First-principles data

Compound & Symmetry & Method & Intensity reflection coefficient at 450 nm [%] & Intensity reflection coefficient at 550 nm [%] & Intensity reflection coefficient at 633 nm [%] & Intensity reflection coefficient at 650 nm [%] \\
\hline
orthorhombic Zn$_{5}$Au$_{2}$Ca & Immm, no. 71 & DFT (r2SCAN) & 73 & 73 & 73 & 74 \\
SrCoRuAs2 & I-4m2 & DFT (r2SCAN) & 37 & 45 & 47 & 47 \\
rhombohedral Zn$_{3}$Ni$_{2}$ & R$\bar{3}$m, no. 166 & DFT (r2SCAN) & 40 & 51 & 57 & 58 \\
Zn8As5P & F-43m & DFT (r2SCAN) & 38 & 32 & 27 & 28 \\